Calculated properties

K₃NbO₇W (Pnnm)
functional: at 0 K, the Pockels tensor
maximum r_ij^S: 0.00 pm/V
maximum clamped electro-optic figure of merit n³r/ε (ε along the field): 0.00 pm/V
maximum clamped electro-optic figure of merit n³r: 0.00 pm/V

BaRh4Sn6 (P-6m2)
functional: r2SCAN meta-GGA
photon-energy span of the hyperbolic band: 0.00 eV
CIELAB chroma: 3
lightness index L*: 74
a* value: 2
b*: 2
smallest principal plasma frequency ħω_p: 2.43 eV

PSbSe₃ (P3)
functional: r2SCAN meta-GGA
mean atomic volume: 28.2 Å^3/atom

LiS₂Zr (R3̄m)
functional: r2SCAN, from the optical spectrum
intraband plasma energy ħω_p: 4.25 eV

ErInTe₂ (R3̄m)
functional: r2SCAN meta-GGA
crystal density: 6.65 g/cc
signed distance to the hull of all other phases (positive above): 25 meV per atom

sodium trititanate (P2₁/m)
functional: r2SCAN meta-GGA
crystal density: 3.46 g/cc
signed distance to the hull of all other phases (positive above): 8 meV per atom
cohesive energy E_c: 6.03 eV per atom
experiment: density 3.425 g/cm³ (298 K)

NaLiPdS2 (Imm2)
functional: r2SCAN meta-GGA
mean atomic volume: 20.4 Å^3/atom

As₂LiNaS₄ (Pc)
functional: r2SCAN meta-GGA
ΔH_f: -0.70 eV per atom